First-principles data

- GeSbTe3, S substituting for Te (next to 1 Ge and 2 Sb) in a sheet, 8.33% S: DFT-PBEsol density of states within about 0.4 eV of the Fermi energy 0.489 states/eV per atom